Simulation summary

Task: estimate the rev-vdW-DF2 result for a substitutional Rh impurity at a lattice site 0.7 Å beneath the (111) surface of Mo.
Answer: height of Rh above the clean surface's top atoms -0.94 Å, displacement of Rh from the lattice site 0.21 Å, distance from Rh to the nearest Mo 2.52 Å, Bader charge of Rh -0.94 e and largest displacement of a host atom 0.11 Å